Simulation summary

r²SCAN+rVV10 run on SrSn2P2 (R-3m), (0001) surface finished: surface energy σ = 0.33 J/m²
DFT-r2SCAN run on MgGa2GeN4 (I-42m), (103) surface finished: surface energy σ = 2.34 J/m²
r²SCAN+rVV10 run on W5Mo (P-3m1), (11-20) surface finished: surface energy σ = 3.84 J/m²
r²SCAN+rVV10 run on Cs5RbIn2Bi2As2(100) surface (Cm) (remark: may be polar) finished: surface energy σ = 0.30 J/m²
r²SCAN+U+rVV10 run on WOF4 (I4/m), (121) surface finished: surface energy σ = 0.07 J/m²
DFT-r2SCAN run on Y4Pt4O13 (Imm2), (011) surface (remark: may be polar) finished: surface energy σ = 1.35 J/m²
DFT-r2SCAN run on Cd3Sb2O8(100) surface (C2/m) finished: surface energy σ = 0.69 J/m²
DFT-PBEsol run on Cs3Bi2V2O8(AsO4) (C2/c), (110) surface plane finished: surface energy σ = 0.32 J/m²
DFT-r2SCAN run on GdTiO3 (Pnma), (301) surface finished: surface energy σ = 1.47 J/m²
DFT-r2SCAN run on RuIr2ZnGa2Ge2 (Pnna), (112) surface finished: surface energy σ = 1.69 J/m²
r²SCAN+rVV10 run on Bi2Se3 (Fddd), (101) surface finished: surface energy σ = 0.37 J/m²
r²SCAN+rVV10 run on (As2)(S6)2(As4O6)2(0001) surface (R-3m) finished: surface energy σ = 0.02 J/m²
r²SCAN+rVV10 run on Ca2PtInGaAs3 (P-6m2), (10-16) surface finished: surface energy σ = 0.94 J/m²
DFT-r2SCAN run on TiTaCN(001) surface (P4/mmm) finished: surface energy σ = 1.63 J/m²
DFT-r2SCAN run on KAuO2 (Pmmm), (010) surface finished: surface energy σ = 0.49 J/m²
DFT-r2SCAN run on Zn2AuGaSe4 (I-42m), (101) surface finished: surface energy σ = 0.32 J/m²